DFT results

Task: estimate the r2SCAN+rVV10 result for the reaction Ru(EtCp)(dmpd) → C14H19Ru* + H* (by C-H scission; Ru(EtCp)(dmpd) = (2,4-dimethylpentadienyl)(ethylcyclopentadienyl)ruthenium) at a full inhibitor layer of acetylacetone (enol) (bound by Hacac → C5H7O2* + ½ H2; 2.7 per nm²) on pristine Cu(111) (surface cell area 1.48 nm²) (remark: an unconfirmed saddle; the inhibitors move aside, over an unknown barrier).
Answer: Bader charge on the reacting Cu atom in the transition state 0.19 e, Bader charge on the reacting C atom in the transition state -0.24 e and Bader charge on the reacting H atom in the transition state -0.07 e